Computed values

At the rev-vdW-DF2 level, the reaction TaH3Cp2* → TaH3(Cp)* + (Cp)* on N-terminated ε-TaN(10-11) (remark: it probably has a faster way to split) shows a Ta-C distance in the transition state (breaking bond) of 3.19 Å, a magnitude of the transition state's imaginary frequency (rigid slab) of 54 cm-1, a net Bader charge on the adsorbate in the transition state of -1.28 e and a zero-point correction to the forward barrier of -0.10 eV.